DFT results

* Cd5HgSe6 (R3), Sb substituting for Se (site 3 of 4), 1 in 12: r²SCAN+D3(BJ) theoretical widest DOS gap near the Fermi level EF 0.444 eV, theoretical energy gap between occupied and unoccupied states 0.000 eV